DFT results

luzonite-type AlGa3As4 / r2SCAN+SOC / intrinsic carrier concentration at 600 K: 1.3e+14 cm^-3 / intrinsic carrier concentration at 900 K: 1.7e+16 cm^-3